First-principles data

single H atom on free-standing single-layer 1H-WS2 with a monovacancy in the upper S plane, where it lands from above by rev-vdW-DF2 on r2SCAN+rVV10 geometries => net spin moment 1 μB
oxygen vacancy near the a-ZrO2/a-Al2O3 interface, 1.7 Å from interface 2 in a-ZrO2, coordinated by 1 Al and 2 Zr by HSE06 (remark: one site in one model) => net spin moment (charge state +2) 0.00 μB, shortest distance across the vacancy, Al-Zr (charge state +2) 3.39 Å
Ga vacancy with added 2 H near the interface of amorphous SiO2 on amorphous InGaZnO4, 2.6 Å into the a-InGaZnO4 from interface 1 by HSE06 (remark: one site in one model) => net spin moment (charge state +1) 0.00 μB
Ir on Mo's site in free-standing monolayer 2H-MoTe2 by HSE06 (remark: such sites, shapes and spins missed their lab check) => net spin moment (charge +2) 1 μB, distance from the Ir atom to its nearest neighbour, Te (charge +2) 2.60 Å, Bader charge of the Ir atom (charge +2) -0.59 e, net spin moment (charge +1) 0.0 μB, distance from the Ir atom to its nearest neighbour, Te (charge +1) 2.58 Å, Bader charge of the Ir atom (charge +1) -0.59 e
oxygen vacancy near the a-Al2O3/a-InGaZn4O7 interface, 2.6 Å from interface 2 in a-InGaZn4O7, coordinated by 3 In by HSE06 (remark: one site in one model) => net spin moment (charge state 0) 0.00 μB, shortest distance across the vacancy, In-In (charge state 0) 3.07 Å
In on Se's site in free-standing monolayer InSe by HSE06 (remark: such sites, shapes and spins missed their lab check) => net spin moment (charge +2) 1 μB, net spin moment (charge +1) 2 μB, net spin moment (charge 0) 1 μB, net spin moment (charge -1) 0.0 μB
an As dangling bond (backed by one Al, one Ga and one In) with added F near the interface of Al2O3 on As-terminated In0.5Ga0.5As(001), 0.8 Å into the In0.5Ga0.5As from interface 2, the lower As-terminated (001) face of In0.5Ga0.5As against Al2O3 by HSE06 (remark: one site in one model; the passivant doesn't stay bonded at the defect; the defect moves or rebonds away from this site) => net spin moment (charge state -1) 1 μB, length of the F atom's shortest bond, to Al (charge state -1) 1.738 Å, intrinsic atomic orbital (IAO) charge of the F atom (charge state -1) -0.59 e, largest Hirshfeld spin of one atom, on As (charge state -1) 0.68 μB
adatom of H on free-standing monolayer WSe2 (2H) under 2% biaxial tension by HSE06 (remark: the same atoms are lower as another defect; such sites, shapes and spins missed their lab check) => net spin moment (charge +1) 0.0 μB, distance from the H atom to its nearest neighbour, W (charge +1) 1.73 Å, height of the H atom above the sheet's outer atomic plane (charge +1) 0.14 Å, Bader charge of the H atom (charge +1) -0.08 e, net spin moment (charge 0) 1 μB, distance from the H atom to its nearest neighbour, Se (charge 0) 1.54 Å
single NO molecule on freestanding monolayer h-BN with a pore formed by removing one N atom and its three neighbors and replacing the 6 edge atoms with O, in its physisorption well on the way out by RPBE-D3(0) on r2SCAN+rVV10 geometries => net spin moment 1 μB
single NO molecule interacting with a perfect freestanding hexagonal SiO2 bilayer, at the transition state for permeation by RPBE-D3(0) on r2SCAN+rVV10 geometries => net spin moment 1 μB
interstitial H near the interface of amorphous Al2O3 on β-Ga2O3(-201), 0.0 Å into the β-Ga2O3 from interface 2, bonded to 1 O at charge +1, bonded to 1 Ga at charge -1 by HSE06 (remark: one site in one model; the H stays a proton, with its electrons on the stack's own atoms) => net spin moment (charge state 0) 1 μB, length of the H atom's shortest bond, to O (charge state 0) 0.975 Å, intrinsic atomic orbital (IAO) charge of the H atom (charge state 0) 0.40 e, largest Hirshfeld spin of one atom, on Ga (charge state 0) 0.45 μB
Si on C's site near the interface of SiO2 on 4H-SiC(11-20), 6.8 Å into the 4H-SiC from interface 2, at a site bonded to 4 Si by HSE06 (remark: one site in one model) => net spin moment (charge state +2) 2 μB, length of the Si atom's shortest bond, to Si (charge state +2) 2.164 Å, intrinsic atomic orbital (IAO) charge of the Si atom (charge state +2) -0.01 e, largest Hirshfeld spin of one atom, on Si (charge state +2) 0.42 μB